DFT results

non-crystalline SiO2 with 4.1 surface OH per nm², reaction O-H* + SiCl4 → O-SiCl3* + HCl (first ligand exchange), 1.45 nm² slab cell by r2SCAN+rVV10 (remark: one patch of a glass that a learned potential made) → ZPE(TS) − ZPE(adsorbed state) -0.02 eV, ΔZPE of the transition state relative to the separated reactants -0.01 eV, ΔZPE_ads before reaction 0.01 eV, zero-point energy correction to the reaction energy from the separated reactants to the separated products -0.13 eV
otherwise H-covered Si(001)-(2×1) with SB steps (rebonded), reaction H2S(g) → SH* + H* (dissociative adsorption) at two neighbouring rebonded atoms at a step's foot (bare Si and bare Si), 4.73 nm² slab cell by r2SCAN+rVV10 (remark: the saddle may be that of another motion) → ZPE(TS) − ZPE(adsorbed state) -0.01 eV, ΔZPE of the transition state relative to the separated reactants 0.07 eV